Compound & Space group & Functional & Result \\
\hline
C5H7NO5S & P21/c & r2SCAN+rVV10 & average net Bader charge per C atom 0.34 e; average net Bader charge per H atom 0.35 e; average net Bader charge per O atom -1.36 e; average net Bader charge per N atom -1.37 e; average net Bader charge per S atom 4.04 e \\
Ca$_2$Ni$_2$Ge$_2$N & C2/m & r2SCAN meta-GGA & average net Bader charge per Ca atom 1.40 e; average net Bader charge per Ni atom -0.10 e; average net Bader charge per Ge atom -0.57 e; average net Bader charge per N atom -1.47 e \\
Cr2PdC & R3m & r2SCAN meta-GGA & average net Bader charge per Cr atom 1.13 e; average net Bader charge per Pd atom -0.67 e; average net Bader charge per C atom -1.59 e \\
LaCrGeO$_5$ & Pbam & r2SCAN+U & average net Bader charge per La atom 2.21 e; average net Bader charge per Cr atom 1.87 e; average net Bader charge per Ge atom 2.48 e; average net Bader charge per O atom -1.31 e \\
K$_2$UPuO$_6$ & Fm-3m & r2SCAN+U & average net Bader charge per K atom 0.86 e; average net Bader charge per U atom 3.01 e; average net Bader charge per Pu atom 2.49 e; average net Bader charge per O atom -1.20 e \\
C$_6$H$_9$O$_9$P$_3$ & P-1 & r2SCAN+rVV10 & average net Bader charge per C atom -0.35 e; average net Bader charge per H atom 0.49 e; average net Bader charge per P atom 3.69 e; average net Bader charge per O atom -1.49 e \\
SbAs3 & Pmm2 & r2SCAN meta-GGA & average net Bader charge per Sb atom 0.45 e; average net Bader charge per As atom -0.15 e \\
Pd$_6$GaSn & P4/mmm & r2SCAN meta-GGA & average net Bader charge per Pd atom -0.26 e; average net Bader charge per Ga atom 0.68 e; average net Bader charge per Sn atom 0.89 e \\
Cs$_2$CdI$_2$Cl$_2$ & I4/mmm & r2SCAN+rVV10 & average net Bader charge per Cs atom 0.84 e; average net Bader charge per Cd atom 1.09 e; average net Bader charge per I atom -0.64 e; average net Bader charge per Cl atom -0.74 e \\
V4Al2CN & P-3m1 & r2SCAN meta-GGA & average net Bader charge per V atom 0.99 e; average net Bader charge per Al atom -0.25 e; average net Bader charge per C atom -1.75 e; average net Bader charge per N atom -1.71 e \\
BaSrAuGe3 & Fmmm & r2SCAN meta-GGA & average net Bader charge per Ba atom 1.29 e; average net Bader charge per Sr atom 1.41 e; average net Bader charge per Au atom -0.95 e; average net Bader charge per Ge atom -0.59 e \\
Rb$_2$Ti$_6$O$_{13}$ & C2/m & r2SCAN meta-GGA & average net Bader charge per Rb atom 0.87 e; average net Bader charge per Ti atom 2.32 e; average net Bader charge per O atom -1.21 e \\
RbAgScBr$_5$ & C2/c & r2SCAN+rVV10 & average net Bader charge per Rb atom 0.86 e; average net Bader charge per Ag atom 0.50 e; average net Bader charge per Sc atom 1.93 e; average net Bader charge per Br atom -0.66 e \\
CuInSn4 & C2/c & r2SCAN meta-GGA & average net Bader charge per Cu atom -0.28 e; average net Bader charge per In atom 0.14 e; average net Bader charge per Sn atom 0.04 e \\
Mg$_4$AuBi & P4/mmm & r2SCAN meta-GGA & average net Bader charge per Mg atom 1.48 e; average net Bader charge per Au atom -3.52 e; average net Bader charge per Bi atom -2.41 e \\
CoMn$_2$Br$_6$ & C2/m & r2SCAN+U+rVV10 & average net Bader charge per Co atom 1.15 e; average net Bader charge per Mn atom 1.36 e; average net Bader charge per Br atom -0.64 e \\
RbNbSe$_3$ & Cmc2$_1$ & r2SCAN+rVV10 & average net Bader charge per Rb atom 0.83 e; average net Bader charge per Nb atom 1.70 e; average net Bader charge per Se atom -0.84 e \\
Rb$_2$HfCl$_4$F$_2$ & C2/m & r2SCAN+rVV10 & average net Bader charge per Rb atom 0.89 e; average net Bader charge per Hf atom 2.65 e; average net Bader charge per Cl atom -0.72 e; average net Bader charge per F atom -0.77 e \\
Hf$_4$FeNiP$_2$ & Pm & r2SCAN meta-GGA & average net Bader charge per Hf atom 1.50 e; average net Bader charge per Fe atom -1.23 e; average net Bader charge per Ni atom -1.39 e; average net Bader charge per P atom -1.69 e \\
Ca$_8$Bi$_5$S & I-4 & r2SCAN+rVV10 & average net Bader charge per Ca atom 1.38 e; average net Bader charge per Bi atom -1.89 e; average net Bader charge per S atom -1.61 e \\
YMgRh$_4$Sb$_2$ & R-3m & r2SCAN meta-GGA & average net Bader charge per Y atom 1.74 e; average net Bader charge per Mg atom 1.61 e; average net Bader charge per Rh atom -0.94 e; average net Bader charge per Sb atom 0.20 e \\
SrScIn & P4/nmm & r2SCAN meta-GGA & average net Bader charge per Sr atom 1.29 e; average net Bader charge per Sc atom 1.34 e; average net Bader charge per In atom -2.63 e \\
Ti$_5$Zn$_2$Ga$_5$ & C2/m & r2SCAN meta-GGA & average net Bader charge per Ti atom 1.11 e; average net Bader charge per Zn atom -0.53 e; average net Bader charge per Ga atom -0.89 e \\
Ni$_2$CoS$_6$ & C2/m & r2SCAN+rVV10 & average net Bader charge per Ni atom 0.72 e; average net Bader charge per Co atom 0.78 e; average net Bader charge per S atom -0.37 e \\
Ca6Mg2In & P-3m1 & r2SCAN meta-GGA & average net Bader charge per Ca atom 1.03 e; average net Bader charge per Mg atom -2.02 e; average net Bader charge per In atom -2.15 e \\
CaScSi2 & Amm2 & r2SCAN meta-GGA & average net Bader charge per Ca atom 1.29 e; average net Bader charge per Sc atom 1.46 e; average net Bader charge per Si atom -1.38 e \\
KBePO$_4$ & Pna2$_1$ & r2SCAN meta-GGA & average net Bader charge per K atom 0.89 e; average net Bader charge per Be atom 1.77 e; average net Bader charge per P atom 3.90 e; average net Bader charge per O atom -1.64 e \\
Zr3Co8Cu & R3m & r2SCAN meta-GGA & average net Bader charge per Zr atom 1.49 e; average net Bader charge per Co atom -0.53 e; average net Bader charge per Cu atom -0.24 e \\
Ba$_8$Sr$_2$Au & C2/m & r2SCAN meta-GGA & average net Bader charge per Ba atom 0.33 e; average net Bader charge per Sr atom -0.32 e; average net Bader charge per Au atom -1.71 e \\
ZnMnInS$_4$ & Imma & r2SCAN meta-GGA & average net Bader charge per Zn atom 0.98 e; average net Bader charge per Mn atom 1.37 e; average net Bader charge per In atom 1.47 e; average net Bader charge per S atom -0.95 e \\
CsNaZnTe$_2$ & C2/c & r2SCAN+rVV10 & average net Bader charge per Cs atom 0.78 e; average net Bader charge per Na atom 0.82 e; average net Bader charge per Zn atom 0.59 e; average net Bader charge per Te atom -1.10 e \\
BiMg2ZrO6 & R3 & r2SCAN meta-GGA & average net Bader charge per Bi atom 2.17 e; average net Bader charge per Mg atom 1.76 e; average net Bader charge per Zr atom 2.65 e; average net Bader charge per O atom -1.39 e \\